Formula; Symmetry; Method; Remark; Result; experimental value
monoclinic Zr6P2O; C2/m, monoclinic; r²SCAN; -; volume 17.8 Å^3/atom; -
MgSiO3; Pbcn; HSE06; -; theoretical min. direct gap 6.63 eV; MgSiO3 (enstatite, Pbca): band gap 8.8 eV (300 K, normal-incidence specular reflectance)
rhombohedral NaCrSe2; R-3m, rhombohedral; Meep, on r2SCAN with the gap of HSE06; -; "wire grid polarizer contrast ratio at 365 nm 15.1 dB; optical transmission through the wire-grid polarizer (WGP) at 365 nm 71 %"; -
LuCu4Be; R3m; r²SCAN; -; "crystal density 9.27 g/cm³; E_compound − E_competing phases 13 meV per atom; cohesive energy (E_coh) 4.15 eV per atom; total density of states (TDOS) at EF 0.39 per eV per atom"; -
tetragonal BaZnPF; P4/nmm, tetragonal; r²SCAN; -; magnetic moment per atom 0.00 Bohr magnetons per atom; -
Mg14ZnVO16; P4/mmm; r2SCAN+U; without scattering by spins; "a-axis lattice thermal conductivity κ_lat at room temperature (r2SCAN+U, phonon BTE) 25.28 W/m-K; r2SCAN+U phonon thermal conductivity in the b direction at room temperature from the Boltzmann transport equation 25.28 W/m-K; phonon thermal conductivity in the c direction at room temperature from the BTE with r2SCAN+U force constants 28.34 W/m-K; r2SCAN+U Boltzmann-transport lattice thermal conductivity κl along the highest-κ direction at room temperature 28.34 W/m-K; directionally averaged isotopically pure lattice thermal conductivity κ_lat at room temperature from the Boltzmann transport equation with r²SCAN+U 27.49 W/m-K"; -
monoclinic LiNi4O8; C2/m, monoclinic; r2SCAN+U; -; volume 10.2 Å^3/atom; -
Fe5GaAl4; P4/mmm; r2SCAN+DMFT at 600 K with a fixed double counting, paramagnetic, with an assumed rate for phonons; -; "DMFT resistivity at 600 K 99 μΩ-cm; S(600 K) from paramagnetic DMFT -7 μV K⁻¹"; -